glassy Zr0.85Ta0.09Si0.06O2.04 | r2SCAN+rVV10 (remark: a learned potential made the glass; this method failed its lab check; its conductivities tend to be low) | κ_AF(100 K): 0.467 W/m-K | κ_AF(150 K): 0.672 W/m-K | κ_AF(200 K): 0.819 W/m-K | κ_AF(250 K): 0.922 W/m-K | κ_AF(400 K): 1.08 W/m-K | κ_AF(500 K): 1.13 W/m-K
glassy HfZrOx (Hf:Zr = 89:11) | r2SCAN+rVV10 (remark: a learned potential made the glass; this method failed its lab check; its conductivities tend to be low) | κ_AF(100 K): 0.423 W/m-K | κ_AF(150 K): 0.588 W/m-K | κ_AF(200 K): 0.714 W/m-K | κ_AF(250 K): 0.806 W/m-K | κ_AF(400 K): 0.957 W/m-K | κ_AF(500 K): 1.00 W/m-K
amorphous Ta89La11 oxide | r2SCAN+rVV10 (remark: a learned potential made the glass; this method failed its lab check; its conductivities tend to be low) | κ_AF(100 K): 0.341 W/m-K | κ_AF(150 K): 0.452 W/m-K | κ_AF(200 K): 0.532 W/m-K | κ_AF(250 K): 0.592 W/m-K | κ_AF(400 K): 0.695 W/m-K | κ_AF(500 K): 0.730 W/m-K
glassy silicon magnesium oxynitride (Mg/(Si+Mg) = 0.05, N/(N+O) = 0.13) | r2SCAN+rVV10 (remark: a learned potential made the glass; the cells have voids; this method failed its lab check; its conductivities tend to be low) | κ_AF(600 K): 1.20 W/m-K
glassy Hf0.67Sr0.33O1.67 | r2SCAN+rVV10 (remark: a learned potential made the glass; this method failed its lab check; its conductivities tend to be low) | κ_AF(600 K): 0.811 W/m-K
glassy hafnium silicon oxynitride (Si/(Hf+Si) = 0.25, N/(N+O) = 0.16) | r2SCAN+rVV10 (remark: a learned potential made the glass; this method failed its lab check; its conductivities tend to be low) | κ_AF(100 K): 0.356 W/m-K | κ_AF(150 K): 0.485 W/m-K | κ_AF(200 K): 0.585 W/m-K | κ_AF(250 K): 0.661 W/m-K | κ_AF(400 K): 0.791 W/m-K | κ_AF(500 K): 0.833 W/m-K
glassy Ge0.27Sb0.33Te0.4 | r2SCAN+rVV10 (remark: a learned potential made the glass; this method failed its lab check; its conductivities tend to be low) | κ_AF(100 K): 0.145 W/m-K | κ_AF(150 K): 0.150 W/m-K | κ_AF(200 K): 0.153 W/m-K | κ_AF(250 K): 0.154 W/m-K | κ_AF(400 K): 0.155 W/m-K | κ_AF(500 K): 0.155 W/m-K
glassy Ta0.89Al0.06Zr0.05O2.42 | r2SCAN+rVV10 (remark: a learned potential made the glass; this method failed its lab check; its conductivities tend to be low) | κ_AF(600 K): 0.826 W/m-K
amorphous Si93O7 at 2.329 g/cm³ | r2SCAN+rVV10 (remark: a learned potential made the glass; this method failed its lab check; its conductivities tend to be low) | κ_AF(600 K): 0.806 W/m-K
glassy In0.08Ge0.2Se0.72 | r2SCAN+rVV10 (remark: a learned potential made the glass; this method failed its lab check; its conductivities tend to be low) | κ_AF(100 K): 0.129 W/m-K | κ_AF(150 K): 0.137 W/m-K | κ_AF(200 K): 0.140 W/m-K | κ_AF(250 K): 0.142 W/m-K | κ_AF(400 K): 0.144 W/m-K | κ_AF(500 K): 0.145 W/m-K
glassy Zr0.48La0.26Si0.14Ti0.12O1.87 | r2SCAN+rVV10 (remark: a learned potential made the glass; this method failed its lab check; its conductivities tend to be low) | κ_AF(600 K): 0.963 W/m-K
glassy Ge0.22Sb0.05Te0.49Se0.24 | r2SCAN+rVV10 (remark: a learned potential made the glass; this method failed its lab check; its conductivities tend to be low) | κ_AF(600 K): 0.124 W/m-K
glassy Ge0.09Sb0.17Se0.74 | r2SCAN+rVV10 (remark: a learned potential made the glass; this method failed its lab check; its conductivities tend to be low) | κ_AF(600 K): 0.140 W/m-K
glassy Ti0.56Nb0.44O2.22 | r2SCAN+rVV10 (remark: a learned potential made the glass; this method failed its lab check; its conductivities tend to be low) | κ_AF(600 K): 1.11 W/m-K
amorphous In58Sn26W16 oxide | r2SCAN+rVV10 (remark: a learned potential made the glass; this method failed its lab check; its conductivities tend to be low) | κ_AF(600 K): 0.802 W/m-K
amorphous Hf56Nb44 oxide | r2SCAN+rVV10 (remark: a learned potential made the glass; this method failed its lab check; its conductivities tend to be low) | κ_AF(100 K): 0.379 W/m-K | κ_AF(150 K): 0.518 W/m-K | κ_AF(200 K): 0.623 W/m-K | κ_AF(250 K): 0.701 W/m-K | κ_AF(400 K): 0.835 W/m-K | κ_AF(500 K): 0.879 W/m-K
amorphous As5Te49Se46 | r2SCAN+rVV10 (remark: a learned potential made the glass; this method failed its lab check; its conductivities tend to be low) | κ_AF(600 K): 0.138 W/m-K
glassy silicon-nitrogen-hydrogen (36 at.% Si, 34 at.% N and 30 at.% H, 2.530 g/cm3) | r2SCAN+rVV10 (remark: a learned potential made the glass; this method failed its lab check; its conductivities tend to be low) | κ_AF(100 K): 0.388 W/m-K | κ_AF(150 K): 0.588 W/m-K | κ_AF(200 K): 0.740 W/m-K | κ_AF(250 K): 0.858 W/m-K | κ_AF(400 K): 1.08 W/m-K | κ_AF(500 K): 1.16 W/m-K
glassy Ga0.39Sn0.32In0.29Ox | r2SCAN+rVV10 (remark: a learned potential made the glass; this method failed its lab check; its conductivities tend to be low) | κ_AF(600 K): 0.922 W/m-K
amorphous Ta54Si30Al8La8 oxide | r2SCAN+rVV10 (remark: a learned potential made the glass; this method failed its lab check; its conductivities tend to be low) | κ_AF(600 K): 0.725 W/m-K
glassy Ge0.34Te0.16Se0.5 | r2SCAN+rVV10 (remark: a learned potential made the glass; this method failed its lab check; its conductivities tend to be low) | κ_AF(600 K): 0.149 W/m-K
amorphous Zr51Si49 oxynitride with 33% N | r2SCAN+rVV10 (remark: a learned potential made the glass; this method failed its lab check; its conductivities tend to be low) | κ_AF(100 K): 0.414 W/m-K | κ_AF(150 K): 0.588 W/m-K | κ_AF(200 K): 0.715 W/m-K | κ_AF(250 K): 0.808 W/m-K | κ_AF(400 K): 0.969 W/m-K | κ_AF(500 K): 1.02 W/m-K
amorphous In75Zn25 oxide | r2SCAN+rVV10 (remark: a learned potential made the glass; this method failed its lab check; its conductivities tend to be low) | κ_AF(100 K): 0.462 W/m-K | κ_AF(150 K): 0.602 W/m-K | κ_AF(200 K): 0.696 W/m-K | κ_AF(250 K): 0.760 W/m-K | κ_AF(400 K): 0.854 W/m-K | κ_AF(500 K): 0.881 W/m-K
glassy Si0.18As0.19Sb0.05Se0.58 | r2SCAN+rVV10 (remark: a learned potential made the glass; this method failed its lab check; its conductivities tend to be low) | κ_AF(100 K): 0.121 W/m-K | κ_AF(150 K): 0.129 W/m-K | κ_AF(200 K): 0.133 W/m-K | κ_AF(250 K): 0.135 W/m-K | κ_AF(400 K): 0.139 W/m-K | κ_AF(500 K): 0.139 W/m-K